Calculated properties

Formula	System	Functional	Remark	log₁₀ of uptake rate on TiN(100) over Si3N4 (lower limit, 350 °C)	Upper limit of the common logarithm of the ratio of the uptake rate on the (100) surface of TiN to that on Si3N4 at 350 °C
TiN(100) (bare) vs. a-Si3N4 (NH2: 4.3 nm⁻², NH: 4.3 nm⁻²)	initial uptake of RuO4 after the inhibitor trichloro(propyl)silane (100 Pa; a layer with a one-molecule gap in each cell wherever it stays), partial pressure of the precursor: 10 Pa	transition-state theory on rev-vdW-DF2//r2SCAN+rVV10 (no better than guessing on published processes)	this method missed its lab check on sticking probabilities; first steps on ideal surfaces, not a film's selectivity; one patch of a glass that a learned potential made; the limits are for a further step that takes 1 s or no time; the slab has a lower form; this approach missed its lab check on selectivity; uptake on Si3N4 is rough; uptake on TiN(100) may be too high	9.7	11.9